Cd2Cu (space group P4/mmm)
functional: PBEsol
computed energy band gap: 0.0 eV

Ca2MgTe3 (space group Cc)
functional: HSEsol
computed energy band gap: 3.5 eV

LiNbO3-type zinc metagermanate (space group R3c)
functional: HSE12s
computed energy band gap: 4.2 eV

ordered TaAs0.5P0.5 (space group R3m)
functional: PBEsol
computed energy band gap: 0.0 eV

Mg4N2Se (space group Cmcm)
functional: TASK
computed energy band gap: 2.4 eV

PbHgS2 (space group P3m1)
functional: HSE06
computed energy band gap: 1.3 eV

ordered SrPb2Sb1.5As0.5 (space group Cm)
functional: LDA
remark: doubtful: the gap is so narrow that the bands may be crossed or inverted
computed energy band gap: 0.1 eV

ZrPtGe (space group F-43m), at 4.5 GPa
functional: HSE06
computed energy band gap: 1.7 eV